Calculated properties

* Mg4Sn5 (space group I4/mmm): r²SCAN interband ε2 at 3 eV 7.9, interband ε2 at 5 eV 1.9
* CuPt2Rh (space group I4/mmm, no. 139): r²SCAN interband ε2 at 0.5 eV 114, interband ε2 at 0.75 eV 79, interband ε2 at 1 eV 59, interband ε2 at 1.25 eV 60, interband ε2 at 1.5 eV 64, interband ε2 at 2 eV 32